Relaxed structures from a DFT study of As on Si's site at the perfect 60° dislocation in Si (Fd-3m)

They can include metastable forms and reference structures, such as a clean host or a free molecule. Learned potentials proposed many of the starting structures, and made any amorphous part.

The defect in the dipole's cell (AsSi575, charge +1), relaxed in r2SCAN:
576
Lattice="18.2425 -18.9558 -1.0481 21.6862 18.9558 0.6063 0 0 15.3992" pbc="T T T"
Si 23.809 -0.409 -0.184
Si 25.942 0.451 -0.182
Si 17.626 -2.762 -0.062
Si 19.822 -16.202 0.008
Si 22.108 -15.403 0.021
Si 20.048 -6.723 0.049
Si 22.26 -5.927 0.048
Si 15.477 -3.597 0.006
Si 22.102 -3.563 -0.035
Si 24.31 -2.743 -0.014
Si 15.485 -15.431 0.065
Si 15.638 -13.08 0.134
Si 22.273 -13.034 0.07
Si 24.548 -12.272 0.11
Si 17.844 -12.25 0.087
Si 17.89 -9.891 0.105
Si 24.594 -9.876 0.107
Si 20.102 -9.086 0.081
Si 13.5 -6.831 0.144
Si 26.842 -6.651 0.12
Si 15.642 -5.95 0.086
Si 29.097 -3.313 0.142
Si 11.298 -3.179 0.142
Si 13.543 -9.148 0.174
Si 26.85 -9.077 0.166
Si 29.096 -5.767 0.183
Si 11.343 -9.875 0.342
Si 31.535 -2.646 0.349
Si 10.892 -0.931 0.33
Si 9.128 -6.142 0.481
Si 38.794 -0.428 0.51
Si 32.222 -0.337 0.457
Si 34.503 0.401 0.514
Si 6.913 -6.781 0.603
Si 9.143 -3.856 0.587
Si 34.951 2.735 0.73
Si 4.99 -2.747 0.755
Si 30.803 3.856 0.905
Si 33.03 6.775 0.88
Si 5.434 -0.412 0.968
Si 7.709 0.309 1.038
Si 1.145 0.411 0.972
Si 30.814 6.142 1.003
Si 8.399 2.618 1.132
Si 28.597 9.869 1.141
Si 29.033 0.945 1.232
Si 28.643 3.197 1.347
Si 10.841 3.288 1.341
Si 10.841 5.741 1.295
Si 26.435 6.82 1.339
Si 13.087 9.058 1.313
Si 26.398 9.139 1.307
Si 24.302 13.067 1.348
Si 17.675 5.91 1.432
Si 24.293 5.94 1.395
Si 13.094 6.632 1.359
Si 19.886 6.708 1.431
Si 19.836 9.071 1.4
Si 15.343 9.858 1.373
Si 22.046 9.877 1.376
Si 22.096 12.236 1.394
Si 15.391 12.253 1.37
Si 17.665 13.017 1.411
Si 24.457 15.418 1.417
Si 15.621 2.724 1.494
Si 22.304 2.747 1.542
Si 17.829 3.545 1.514
Si 24.451 3.587 1.479
Si 17.832 15.385 1.461
Si 20.118 16.185 1.474
Si 13.975 -0.458 1.673
Si 20.536 -0.416 1.726
Si 27.175 -0.312 1.746
Si 16.114 0.387 1.662
Si 22.712 0.406 1.736
Si 18.758 -15.4 1.944
Si 18.755 -3.569 1.879
Si 25.54 -3.502 1.943
Si 14.376 -2.808 1.926
Si 20.939 -2.762 1.868
Si 16.521 -16.239 1.969
Si 18.929 -13.039 2.001
Si 21.168 -12.239 1.996
Si 21.219 -9.871 2.005
Si 16.797 -9.097 2.036
Si 23.458 -9.082 2.022
Si 16.738 -6.744 2.011
Si 23.419 -6.702 1.984
Si 18.922 -5.929 1.967
Si 25.654 -5.887 2.022
Si 12.364 -3.906 2.046
Si 27.786 -2.621 2
Si 14.579 -12.26 2.067
Si 14.613 -9.923 2.095
Si 27.974 -9.923 2.11
Si 30.23 -6.623 2.135
Si 12.436 -6.188 2.122
Si 32.519 -5.885 2.242
Si 10.238 -9.16 2.306
Si 32.641 -3.499 2.283
Si 34.988 -2.765 2.346
Si 31.184 0.721 2.28
Si 10.231 -6.86 2.367
Si 35.498 -0.434 2.436
Si 8.125 -2.951 2.547
Si 37.768 0.38 2.452
Si 5.864 -5.963 2.552
Si 5.938 -3.636 2.648
Si 33.963 3.619 2.672
Si 10.846 -0.898 2.776
Si 31.758 2.948 2.77
Si 34.059 5.949 2.776
Si 2.188 -0.4 2.897
Si 4.477 0.404 2.936
Si 8.567 -0.669 2.958
Si 4.952 2.741 2.994
Si 29.718 6.834 2.979
Si 29.699 9.137 3.037
Si 7.299 3.463 3.059
Si 7.419 5.855 3.092
Si 27.552 6.056 3.245
Si 9.708 6.596 3.196
Si 11.962 9.898 3.219
Si 25.308 9.936 3.226
Si 12.149 2.623 3.321
Si 14.286 5.875 3.305
Si 16.52 6.69 3.344
Si 23.188 6.729 3.32
Si 16.482 9.069 3.308
Si 23.136 9.083 3.294
Si 18.72 9.857 3.325
Si 18.774 12.226 3.334
Si 25.344 12.262 3.258
Si 21.014 13.027 3.33
Si 25.557 2.798 3.415
Si 14.396 3.492 3.384
Si 21.172 3.558 3.448
Si 27.641 3.731 3.383
Si 21.005 5.916 3.362
Si 21.19 15.387 3.388
Si 23.433 16.218 3.371
Si 12.69 0.304 3.502
Si 18.991 2.746 3.461
Si 17.221 -0.425 3.629
Si 19.384 0.4 3.622
Si 23.927 -0.393 3.679
Si 26.095 0.492 3.682
Si 22.108 -3.556 3.814
Si 17.635 -2.768 3.795
Si 24.323 -2.741 3.838
Si 19.821 -16.199 3.859
Si 15.468 -15.431 3.901
Si 22.103 -15.396 3.87
Si 22.271 -13.03 3.919
Si 17.842 -12.252 3.935
Si 20.102 -9.086 3.929
Si 20.05 -6.72 3.896
Si 15.641 -5.957 3.941
Si 22.263 -5.923 3.896
Si 15.488 -3.602 3.851
Si 11.221 -2.998 3.856
Si 15.632 -13.077 3.972
Si 24.545 -12.268 3.958
Si 17.89 -9.891 3.954
Si 24.592 -9.876 3.955
Si 26.848 -9.079 4.015
Si 13.513 -6.871 4.049
Si 26.838 -6.654 3.97
Si 29.089 -5.768 4.03
Si 29.081 -3.317 3.983
Si 13.545 -9.181 4.054
Si 11.339 -9.902 4.198
Si 31.504 -2.646 4.189
Si 32.065 -0.314 4.217
Si 9.137 -6.095 4.319
Si 34.406 0.409 4.325
Si 6.923 -6.754 4.445
Si 9.136 -3.797 4.411
Si 38.803 -0.433 4.365
Si 5.014 -2.749 4.621
Si 34.926 2.734 4.563
Si 33.018 6.746 4.738
Si 1.131 0.417 4.816
Si 30.801 3.79 4.777
Si 5.534 -0.424 4.859
Si 30.804 6.088 4.864
Si 7.878 0.288 4.976
Si 8.432 2.624 4.993
Si 28.6 9.894 4.985
Si 10.847 5.746 5.149
Si 26.423 6.861 5.133
Si 26.394 9.171 5.128
Si 10.856 3.296 5.199
Si 24.296 5.944 5.238
Si 13.097 6.634 5.21
Si 13.089 9.059 5.165
Si 15.344 9.857 5.224
Si 22.048 9.877 5.227
Si 22.098 12.237 5.246
Si 15.393 12.25 5.223
Si 24.308 13.062 5.21
Si 15.611 2.723 5.342
Si 28.719 2.985 5.329
Si 24.447 3.589 5.329
Si 17.673 5.907 5.283
Si 19.885 6.706 5.284
Si 19.836 9.071 5.251
Si 17.666 13.013 5.261
Si 17.835 15.379 5.311
Si 24.472 15.417 5.281
Si 20.117 16.182 5.322
Si 22.301 2.752 5.384
Si 17.826 3.539 5.365
Si 13.844 -0.504 5.497
Si 16.011 0.376 5.497
Si 22.716 0.41 5.548
Si 20.552 -0.416 5.555
Si 18.76 -3.573 5.732
Si 20.943 -2.762 5.718
Si 27.248 -0.324 5.675
Si 16.507 -16.235 5.811
Si 18.75 -15.403 5.793
Si 21.165 -12.242 5.847
Si 23.415 -6.707 5.835
Si 18.93 -5.931 5.817
Si 12.292 -3.738 5.809
Si 25.539 -3.512 5.796
Si 14.379 -2.812 5.763
Si 18.925 -13.043 5.851
Si 14.596 -12.275 5.923
Si 21.216 -9.874 5.856
Si 16.802 -9.095 5.887
Si 23.455 -9.087 5.872
Si 16.747 -6.741 5.862
Si 12.388 -6.063 5.938
Si 25.65 -5.894 5.874
Si 27.785 -2.643 5.857
Si 14.631 -9.949 5.955
Si 27.974 -9.919 5.959
Si 30.229 -6.616 5.983
Si 10.241 -9.143 6.145
Si 32.518 -5.874 6.088
Si 32.64 -3.483 6.122
Si 10.222 -6.84 6.206
Si 34.986 -2.759 6.188
Si 35.462 -0.422 6.248
Si 31.37 0.656 6.225
Si 37.75 0.384 6.285
Si 5.882 -5.958 6.408
Si 8.186 -2.951 6.42
Si 29.092 0.881 6.399
Si 5.982 -3.628 6.513
Si 34.003 3.625 6.534
Si 31.818 2.937 6.635
Si 34.076 5.951 6.63
Si 2.166 -0.395 6.728
Si 4.436 0.416 6.746
Si 4.95 2.747 6.835
Si 29.708 6.853 6.815
Si 8.768 -0.727 6.916
Si 7.298 3.478 6.9
Si 7.418 5.865 6.937
Si 29.702 9.152 6.877
Si 9.707 6.603 7.045
Si 27.569 3.896 7.132
Si 27.503 6.178 7.059
Si 23.142 9.085 7.144
Si 11.962 9.904 7.069
Si 25.326 9.91 7.087
Si 25.363 12.248 7.115
Si 12.151 2.592 7.18
Si 14.392 3.482 7.237
Si 14.282 5.867 7.157
Si 21.014 5.915 7.213
Si 16.516 6.685 7.195
Si 23.198 6.732 7.168
Si 16.48 9.065 7.158
Si 18.717 9.855 7.175
Si 18.77 12.223 7.185
Si 21.009 13.024 7.18
Si 21.181 15.384 7.237
Si 23.417 16.223 7.213
Si 18.995 2.746 7.311
Si 25.56 2.793 7.252
Si 21.179 3.554 7.299
Si 17.222 -0.42 7.445
Si 12.753 0.278 7.425
Si 23.822 -0.405 7.515
Si 19.399 0.399 7.452
Si 25.959 0.443 7.501
Si 17.627 -2.762 7.638
Si 19.821 -16.202 7.708
Si 22.107 -15.403 7.721
Si 20.048 -6.724 7.749
Si 22.259 -5.927 7.747
Si 15.477 -3.598 7.706
Si 22.104 -3.562 7.664
Si 24.312 -2.741 7.683
Si 15.484 -15.433 7.765
Si 15.637 -13.082 7.833
Si 22.273 -13.035 7.769
Si 17.843 -12.251 7.787
Si 24.547 -12.272 7.81
Si 17.89 -9.891 7.805
Si 24.593 -9.877 7.807
Si 20.101 -9.087 7.78
Si 13.5 -6.832 7.844
Si 26.842 -6.652 7.82
Si 15.642 -5.95 7.786
Si 29.095 -3.308 7.836
Si 11.298 -3.179 7.842
Si 13.542 -9.149 7.873
Si 26.849 -9.078 7.866
Si 29.095 -5.762 7.883
Si 11.342 -9.878 8.041
Si 31.536 -2.638 8.047
Si 10.892 -0.931 8.03
Si 32.231 -0.33 8.142
Si 9.128 -6.142 8.181
Si 38.79 -0.427 8.212
Si 34.503 0.397 8.214
Si 6.913 -6.783 8.304
Si 9.143 -3.856 8.286
Si 34.951 2.731 8.425
Si 4.989 -2.747 8.454
Si 30.796 3.847 8.591
Si 33.027 6.772 8.578
Si 5.433 -0.412 8.667
Si 7.708 0.309 8.737
Si 1.142 0.411 8.673
Si 30.813 6.132 8.698
Si 29.044 0.914 8.843
Si 8.399 2.618 8.832
Si 28.597 9.867 8.84
Si 28.643 3.162 9.029
Si 10.841 3.288 9.04
Si 10.841 5.742 8.995
Si 26.436 6.818 9.036
Si 13.087 9.058 9.013
Si 26.399 9.137 9.009
Si 24.301 13.067 9.047
Si 17.676 5.91 9.131
Si 24.294 5.939 9.094
Si 13.093 6.632 9.058
Si 19.887 6.708 9.129
Si 19.836 9.071 9.099
Si 15.343 9.859 9.072
Si 22.046 9.877 9.074
Si 22.096 12.236 9.093
Si 15.391 12.254 9.069
Si 17.664 13.018 9.111
Si 24.456 15.419 9.116
Si 15.621 2.723 9.194
Si 22.307 2.747 9.241
Si 17.829 3.545 9.213
Si 24.454 3.586 9.167
Si 17.831 15.386 9.16
Si 20.116 16.186 9.174
Si 13.975 -0.459 9.373
Si 20.539 -0.415 9.426
Si 27.187 -0.299 9.444
Si 16.114 0.387 9.361
Si 22.716 0.406 9.431
Si 18.758 -15.4 9.644
Si 18.755 -3.569 9.579
Si 25.542 -3.502 9.639
Si 14.376 -2.809 9.625
Si 20.939 -2.762 9.567
Si 16.522 -16.239 9.667
Si 18.93 -13.04 9.701
Si 21.168 -12.239 9.695
Si 21.219 -9.871 9.705
Si 16.796 -9.098 9.735
Si 23.457 -9.082 9.721
Si 16.738 -6.745 9.711
Si 23.419 -6.702 9.683
Si 18.922 -5.929 9.666
Si 25.653 -5.887 9.72
Si 12.364 -3.907 9.746
Si 27.783 -2.613 9.694
Si 14.578 -12.261 9.766
Si 14.612 -9.925 9.794
Si 27.974 -9.923 9.809
Si 30.23 -6.622 9.832
Si 12.435 -6.189 9.822
Si 32.519 -5.884 9.943
Si 10.237 -9.162 10.004
Si 32.64 -3.497 9.978
Si 34.986 -2.765 10.046
Si 31.166 0.713 9.957
Si 10.23 -6.862 10.066
Si 35.494 -0.434 10.137
Si 8.124 -2.951 10.246
Si 37.766 0.38 10.157
Si 5.864 -5.963 10.251
Si 5.938 -3.636 10.347
Si 31.758 2.932 10.449
Si 33.961 3.616 10.367
Si 10.846 -0.898 10.475
Si 34.058 5.946 10.473
Si 2.187 -0.399 10.597
Si 4.476 0.404 10.636
Si 8.567 -0.67 10.658
Si 4.952 2.741 10.693
Si 29.718 6.828 10.673
Si 29.698 9.133 10.737
Si 7.299 3.463 10.759
Si 7.419 5.855 10.792
Si 27.552 6.054 10.945
Si 9.708 6.596 10.896
Si 11.962 9.899 10.919
Si 25.307 9.937 10.925
Si 12.149 2.623 11.021
Si 14.285 5.875 11.004
Si 16.52 6.69 11.043
Si 23.187 6.729 11.016
Si 16.482 9.07 11.007
Si 23.135 9.083 10.993
Si 18.72 9.857 11.024
Si 18.773 12.226 11.033
Si 25.344 12.263 10.958
Si 21.013 13.027 11.029
Si 25.548 2.802 11.114
Si 14.396 3.492 11.083
Si 21.172 3.558 11.145
Si 27.636 3.722 11.051
Si 21.004 5.916 11.061
Si 21.189 15.388 11.088
Si 23.432 16.219 11.07
Si 12.69 0.304 11.201
Si 18.99 2.746 11.16
Si 17.22 -0.426 11.329
Si 19.384 0.399 11.321
Si 23.922 -0.395 11.383
Si 26.089 0.497 11.362
Si 22.106 -3.556 11.513
Si 17.634 -2.769 11.494
Si 24.322 -2.741 11.532
Si 19.822 -16.198 11.559
Si 15.471 -15.431 11.6
Si 22.104 -15.395 11.57
Si 22.272 -13.03 11.619
Si 17.843 -12.251 11.634
Si 20.102 -9.085 11.628
Si 20.05 -6.72 11.595
Si 15.64 -5.958 11.641
Si 22.263 -5.923 11.595
Si 15.487 -3.603 11.551
Si 11.221 -2.999 11.555
Si 15.632 -13.076 11.671
Si 24.545 -12.268 11.657
Si 17.89 -9.891 11.653
Si 24.592 -9.875 11.655
Si 26.848 -9.078 11.714
Si 13.511 -6.874 11.748
Si 26.839 -6.652 11.667
Si 29.09 -5.768 11.729
Si 29.082 -3.316 11.671
Si 13.543 -9.185 11.753
Si 11.335 -9.906 11.896
Si 31.503 -2.649 11.888
Si 32.049 -0.311 11.894
Si 9.137 -6.096 12.018
Si 34.402 0.411 12.03
Si 6.923 -6.755 12.144
Si 9.136 -3.798 12.111
Si 38.803 -0.433 12.066
Si 5.014 -2.748 12.321
Si 34.928 2.735 12.257
Si 33.015 6.74 12.436
Si 1.132 0.417 12.517
Si 30.818 3.78 12.462
Si 5.534 -0.423 12.558
Si 30.797 6.086 12.565
Si 7.879 0.288 12.675
Si 8.432 2.624 12.692
Si 28.6 9.893 12.683
Si 10.847 5.746 12.849
Si 26.421 6.862 12.829
Si 26.393 9.173 12.827
Si 10.857 3.296 12.899
Si 24.293 5.947 12.938
Si 13.097 6.633 12.909
Si 13.089 9.058 12.863
Si 15.344 9.857 12.924
Si 22.047 9.877 12.926
Si 15.394 12.25 12.922
Si 22.097 12.238 12.946
Si 24.307 13.063 12.909
Si 15.61 2.723 13.041
Si 28.715 3.055 13.034
Si 24.439 3.593 13.026
Si 17.672 5.907 12.983
Si 19.884 6.706 12.983
Si 19.836 9.071 12.951
Si 17.667 13.012 12.961
Si 17.835 15.378 13.01
Si 24.472 15.418 12.98
Si 20.117 16.182 13.022
Si 22.295 2.753 13.084
Si 17.825 3.539 13.064
Si 13.843 -0.504 13.196
Si 16.009 0.375 13.196
Si 22.71 0.411 13.248
Si 20.547 -0.416 13.256
Si 18.759 -3.573 13.432
Si 20.942 -2.763 13.417
Si 27.193 -0.34 13.379
Si 16.507 -16.234 13.511
Si 18.751 -15.402 13.493
Si 21.167 -12.24 13.547
Si 23.418 -6.701 13.534
Si 18.93 -5.931 13.517
Si 12.291 -3.738 13.509
Si 25.537 -3.5 13.493
Si 14.378 -2.812 13.462
Si 18.926 -13.041 13.551
Si 14.599 -12.273 13.622
Si 21.218 -9.871 13.555
Si 16.803 -9.095 13.586
Si 23.458 -9.083 13.572
Si 16.746 -6.741 13.561
Si 12.387 -6.063 13.638
Si 25.655 -5.888 13.572
Si 27.8 -2.645 13.555
Si 14.63 -9.947 13.654
Si 27.974 -9.919 13.659
Si 30.23 -6.618 13.681
Si 10.241 -9.144 13.845
Si 32.518 -5.875 13.788
Si 32.641 -3.484 13.821
Si 10.221 -6.841 13.905
Si 34.987 -2.76 13.888
Si 35.46 -0.423 13.948
Si 31.439 0.679 13.924
Si 37.75 0.384 13.986
Si 5.882 -5.958 14.107
Si 8.186 -2.951 14.12
As 29.103 0.882 14.111
Si 5.982 -3.628 14.212
Si 34.018 3.631 14.231
Si 31.827 2.965 14.341
Si 34.077 5.957 14.33
Si 2.168 -0.395 14.427
Si 4.438 0.416 14.446
Si 4.951 2.747 14.535
Si 29.707 6.853 14.517
Si 8.769 -0.727 14.615
Si 7.299 3.479 14.599
Si 7.418 5.865 14.637
Si 29.701 9.154 14.576
Si 9.708 6.603 14.745
Si 27.5 6.186 14.757
Si 23.141 9.086 14.844
Si 11.963 9.903 14.768
Si 25.325 9.912 14.786
Si 25.362 12.249 14.814
Si 12.151 2.592 14.879
Si 14.392 3.482 14.936
Si 27.551 3.902 14.853
Si 14.282 5.867 14.857
Si 21.012 5.915 14.913
Si 16.516 6.685 14.894
Si 23.196 6.732 14.869
Si 16.48 9.065 14.857
Si 18.717 9.855 14.874
Si 18.771 12.222 14.884
Si 21.009 13.024 14.879
Si 21.182 15.384 14.936
Si 23.418 16.223 14.913
Si 18.993 2.746 15.01
Si 25.544 2.799 14.954
Si 21.176 3.555 15
Si 17.219 -0.42 15.144
Si 12.753 0.278 15.124
Si 19.395 0.399 15.152
